1. C16H19BrFeO3 in #4: r²SCAN+rVV10 nearest neighbours (H–C) 1.08 Å, nearest neighbours (C–O) 1.41 Å, nearest neighbours (C–C) 1.42 Å, nearest neighbours (C–Br) 1.89 Å, nearest neighbours (Fe–C) 1.98 Å
2. Rb2ZrSe3 in Cmcm: r²SCAN+rVV10 nearest neighbours (Zr–Se) 2.47 Å, nearest neighbours (Rb–Se) 3.43 Å
3. AuAgScCa in #99: DFT-r2SCAN nearest neighbours (Sc–Au) 2.85 Å, nearest neighbours (Sc–Ag) 2.95 Å, nearest neighbours (Ca–Au) 3.21 Å
4. ordered RbPbAs0.5P0.5 in #156: r²SCAN+rVV10 nearest neighbours (Pb–P) 2.76 Å, nearest neighbours (Pb–As) 2.80 Å, nearest neighbours (Rb–P) 3.30 Å, nearest neighbours (Rb–As) 3.34 Å
5. ZnCo4Ge6 in #121: DFT-r2SCAN nearest neighbours (Co–Ge) 2.28 Å, nearest neighbours (Co–Zn) 2.77 Å
6. Au7Mg12Ca2 in #174: DFT-r2SCAN nearest neighbours (Mg–Au) 2.67 Å, nearest neighbours (Ca–Au) 3.29 Å
7. PbIn2Cl4 in Pbam: r²SCAN+rVV10 nearest neighbours (Pb–Cl) 2.86 Å, nearest neighbours (In–Cl) 3.06 Å
8. In2Ag2La3 in #12: DFT-r2SCAN nearest neighbours (Ag–Ag) 2.83 Å, nearest neighbours (Ag–In) 2.88 Å, nearest neighbours (La–Ag) 3.19 Å
9. HfBeRb2Se4 in #70: r²SCAN+rVV10 nearest neighbours (Be–Se) 2.30 Å, nearest neighbours (Hf–Se) 2.48 Å, nearest neighbours (Rb–Se) 3.51 Å
10. SnIrCoZr in #216: DFT-r2SCAN nearest neighbours (Co–Sn) 2.79 Å, nearest neighbours (Zr–Co) 2.79 Å, nearest neighbours (Zr–Ir) 2.79 Å
11. Al4Ga5Ag in #12: DFT-r2SCAN nearest neighbours (Ga–Al) 2.61 Å, nearest neighbours (Ag–Al) 2.65 Å
12. Ga7Ni4La3 in #12: DFT-r2SCAN nearest neighbours (Ni–Ga) 2.40 Å, nearest neighbours (La–Ni) 2.80 Å
13. BaLu2CuO5 in Pnma: DFT-r2SCAN nearest neighbours (Cu–O) 1.97 Å, nearest neighbours (Lu–O) 2.22 Å, nearest neighbours (Ba–O) 2.61 Å
14. C4H3CuI2N2 in P212121: r²SCAN+rVV10 nearest neighbours (C–H) 1.08 Å, nearest neighbours (C–N) 1.32 Å, nearest neighbours (Cu–N) 2.01 Å, nearest neighbours (C–I) 2.11 Å, nearest neighbours (Cu–I) 2.58 Å
15. Fe3Se4S2 in #6: DFT-r2SCAN nearest neighbours (Fe–S) 2.23 Å, nearest neighbours (Fe–Se) 2.32 Å
16. Cs5SbO4F2 in #38: r²SCAN+rVV10 nearest neighbours (Sb–O) 1.89 Å, nearest neighbours (Cs–F) 2.89 Å, nearest neighbours (Cs–O) 2.89 Å